Calculated properties

When the reaction OH* + iPrOH → OiPr* + H2O (iPrOH = isopropanol) on amorphous Al2O3 with 7.2 OH per nm² (1.11 nm² cell, gas at 10 Pa) is calculated with transition-state theory on optB88-vdW//r²SCAN+rVV10 (remark: r2SCAN+rVV10 missed its lab check on sticking probabilities; one patch of a glass that a learned potential made; the slab has a lower form), the log₁₀ of the net reaction rate per surface site (s⁻¹) at 150 °C, side reactions ignored is 1.9, the log₁₀ of the net reaction rate per surface site (s⁻¹) at 250 °C, side reactions ignored is 2.1, the log₁₀ of the net reaction rate per surface site (s⁻¹) at 350 °C, side reactions ignored is 1.6 and the log₁₀ of the net reaction rate per surface site (s⁻¹) at 450 °C, side reactions ignored is 1.3.
When the reaction O-H* + HfCp(NMe2)3 → O-Hf(C5H5)(NMe2)2* + HNMe2 (HfCp(NMe2)3 = (cyclopentadienyl)tris(dimethylamido)hafnium) on methylated a-SiO2 representing SiOCH, with surface densities of 2.8 nm⁻² for Si-CH3 and 1.4 nm⁻² for OH (1.45 nm² supercell, gas pressure 10 Pa) is calculated with transition-state theory on ωB97M-V//r²SCAN+rVV10 (remark: r2SCAN+rVV10 missed its lab check on sticking probabilities; one patch of a glass that a learned potential made; the slab may have a lower form), the log₁₀ of the net reaction rate per surface site (s⁻¹) at 150 °C, side reactions ignored is 4.1, the log₁₀ of the net reaction rate per surface site (s⁻¹) at 250 °C, side reactions ignored is 4.0, the log₁₀ of the net reaction rate per surface site (s⁻¹) at 350 °C, side reactions ignored is 3.4 and the log₁₀ of the net reaction rate per surface site (s⁻¹) at 450 °C, side reactions ignored is 2.6.
We ran transition-state theory on rev-vdW-DF2//r²SCAN+rVV10 on the reaction Hf(NMe2)4 → C8H23HfN4* + H* (by C-H scission; Hf(NMe2)4 = tetrakis(dimethylamido)hafnium) at a full inhibitor layer of 1,3-diisopropylimidazol-2-ylidene (bound by IiPr → C9H15N2* + ½ H2; 1.3 per nm²), less one molecule per cell, on bare tungsten(110) (1.48 nm² supercell, gas pressure 10 Pa) (remark: not checked against measurements; an unconfirmed saddle; its electronic state is in doubt; with estimated vibrations) and found that its log₁₀ of the net reaction rate per surface site (s⁻¹) at 150 °C, side reactions ignored is 4.1, its log₁₀ of the net reaction rate per surface site (s⁻¹) at 250 °C, side reactions ignored is 4.1 and its log₁₀ of the net reaction rate per surface site (s⁻¹) at 350 °C, side reactions ignored is 4.0.
We ran transition-state theory on HSE06-D3(BJ)//r²SCAN+rVV10 on the reaction N-H* + Hf(NMe2)4 → N-Hf(NMe2)3* + HNMe2 (Hf(NMe2)4 = tetrakis(dimethylamido)hafnium) on amorphous Si3N4 with surface densities of 4.3 NH2 and 4.3 NH per nm² (1.16 nm² supercell, gas pressure 10 Pa) (remark: r2SCAN+rVV10 missed its lab check on sticking probabilities; crowded by its periodic images; includes a surface proton's move; its edge-sharing tetrahedra may be unusually reactive; one patch of a glass that a learned potential made; the adsorbed molecule has a nearly broken bond; the slab has a lower form) and found that its log₁₀ of the net reaction rate per surface site (s⁻¹) at 150 °C, side reactions ignored is 3.8, its log₁₀ of the net reaction rate per surface site (s⁻¹) at 250 °C, side reactions ignored is 2.1, its log₁₀ of the net reaction rate per surface site (s⁻¹) at 350 °C, side reactions ignored is 0.7 and its log₁₀ of the net reaction rate per surface site (s⁻¹) at 450 °C, side reactions ignored is -0.3.
We ran transition-state theory on r²SCAN+rVV10 on the reaction SiMe2(nOct)(NMe2) → SiMe2(nOct)* + NMe2* (SiMe2(nOct)(NMe2) = (dimethylamino)dimethyl(octyl)silane) on bare copper(111) (1.48 nm² supercell, gas pressure 10 Pa) (remark: this method missed its lab check on sticking probabilities; crowded by its periodic images; the product can fall back, so it assumes a further step that takes 1 s; with estimated vibrations) and found that its log₁₀ of the net reaction rate per surface site (s⁻¹) at 150 °C, side reactions ignored is -9.1, its log₁₀ of the net reaction rate per surface site (s⁻¹) at 250 °C, side reactions ignored is -6.1, its log₁₀ of the net reaction rate per surface site (s⁻¹) at 350 °C, side reactions ignored is -7.1 and its log₁₀ of the net reaction rate per surface site (s⁻¹) at 450 °C, side reactions ignored is -8.5.
When the reaction ethanedithiol → C2H5S2* + H* (by S-H scission; ethanedithiol = 1,2-ethanedithiol) on bare ruthenium(0001) (1.01 nm² supercell, gas pressure 10 Pa) is calculated with transition-state theory on r²SCAN+rVV10 (remark: this method missed its lab check on sticking probabilities; an upper limit; no saddle was found), the log₁₀ of the net reaction rate per surface site (s⁻¹) at 150 °C, side reactions ignored is 4.4, the log₁₀ of the net reaction rate per surface site (s⁻¹) at 250 °C, side reactions ignored is 4.4, the log₁₀ of the net reaction rate per surface site (s⁻¹) at 350 °C, side reactions ignored is 4.3 and the log₁₀ of the net reaction rate per surface site (s⁻¹) at 450 °C, side reactions ignored is 4.3.
We ran transition-state theory on HSE06-D3(BJ)//r²SCAN+rVV10 on the reaction O-H* + HfCl4 → O-HfCl3* + HCl at a full inhibitor layer of butanethiol (bound by BuSH + OH* → C4H9S* + H2O; 5.2 per nm²) on a-InGaZnO4 with an OH site density of 6.9 sites/nm² (1.16 nm² supercell, gas pressure 10 Pa) (remark: not checked against measurements; a higher saddle may lie on the way; from a constrained structure, not a true saddle; one patch of a glass that a learned potential made; the slab has a lower form; the true top may be higher; with estimated vibrations) and found that its log₁₀ of the net reaction rate per surface site (s⁻¹) at 150 °C, side reactions ignored is -7.5, its log₁₀ of the net reaction rate per surface site (s⁻¹) at 250 °C, side reactions ignored is -6.4 and its log₁₀ of the net reaction rate per surface site (s⁻¹) at 350 °C, side reactions ignored is -5.7.
We ran transition-state theory on rev-vdW-DF2//r²SCAN+rVV10 on the reaction Mo(C6H6)2 → C12H11Mo* + H* (by C-H scission, on the surface's metal atoms) at a full inhibitor layer of butanethiol (bound by BuSH → C4H9S* + ½ H2; 5.6 per nm²) on clean TiN(100) (1.78 nm² supercell, gas pressure 10 Pa) (remark: not checked against measurements; a structure isn't fully relaxed; from a constrained structure, not a true saddle; its electronic state is in doubt; the final products' energy is unknown; the inhibitors move aside, over an unknown barrier; the reference layer relaxed to a lower form; with estimated vibrations) and found that its log₁₀ of the net reaction rate per surface site (s⁻¹) at 150 °C, side reactions ignored is -80.9, its log₁₀ of the net reaction rate per surface site (s⁻¹) at 250 °C, side reactions ignored is -65.4 and its log₁₀ of the net reaction rate per surface site (s⁻¹) at 350 °C, side reactions ignored is -54.9.
We ran transition-state theory on optB88-vdW//r²SCAN+rVV10 on the reaction Ru(tmm)(CO)3 → Ru(tmm)(CO)2* + CO* (Ru(tmm)(CO)3 = tricarbonyl(trimethylenemethane)ruthenium) at a full inhibitor layer of butanal (bound by butanal → C4H7O* + ½ H2; 5.9 per nm²), less one molecule per cell, on bare molybdenum(110) (1.54 nm² supercell, gas pressure 10 Pa) (remark: not checked against measurements; a spectator ligand has slipped on or left its metal; from a constrained structure, not a true saddle; the inhibitors move aside, over an unknown barrier; the top may be a constrained point on the way into the layer; with estimated vibrations) and found that its log₁₀ of the net reaction rate per surface site (s⁻¹) at 150 °C, side reactions ignored is -20.0, its log₁₀ of the net reaction rate per surface site (s⁻¹) at 250 °C, side reactions ignored is -16.7 and its log₁₀ of the net reaction rate per surface site (s⁻¹) at 350 °C, side reactions ignored is -14.9.
When the reaction O-[C3H9Si]* + Hf(NEtMe)4 → O-Hf(NEtMe)3* + [C3H9Si]NEtMe (Hf(NEtMe)4 = tetrakis(ethylmethylamido)hafnium) at a full inhibitor layer of (dimethylamino)trimethylsilane (bound by SiMe3(NMe2) + H* → SiC3H9* + C2H7N; 2.5 per nm²) on a-HfO2 with an OH site density of 6.7 sites/nm² (1.19 nm² supercell, gas pressure 10 Pa) is calculated with transition-state theory on optB88-vdW//r²SCAN+rVV10 (remark: not checked against measurements; one patch of a glass that a learned potential made; with estimated vibrations), the log₁₀ of the net reaction rate per surface site (s⁻¹) at 150 °C, side reactions ignored is -27.8, the log₁₀ of the net reaction rate per surface site (s⁻¹) at 250 °C, side reactions ignored is -23.3 and the log₁₀ of the net reaction rate per surface site (s⁻¹) at 350 °C, side reactions ignored is -20.2.
When the reaction Ru(tmm)(CO)3 → Ru(tmm)(CO)2* + CO (Ru(tmm)(CO)3 = tricarbonyl(trimethylenemethane)ruthenium) at a full inhibitor layer of acetylacetone (enol) (bound by Hacac + OH* → C5H7O2* + H2O; 2.8 per nm²) on Cu2O(100) model of the Cu native oxide, with 5.6 bridging OH sites per nm² (1.43 nm² supercell, gas pressure 10 Pa) is calculated with transition-state theory on optB88-vdW//r²SCAN+rVV10 (remark: not checked against measurements; a higher saddle may lie on the way; from a constrained structure, not a true saddle; the constraint may raise the top; with estimated vibrations), the log₁₀ of the net reaction rate per surface site (s⁻¹) at 150 °C, side reactions ignored is -33.4, the log₁₀ of the net reaction rate per surface site (s⁻¹) at 250 °C, side reactions ignored is -27.2 and the log₁₀ of the net reaction rate per surface site (s⁻¹) at 350 °C, side reactions ignored is -23.0.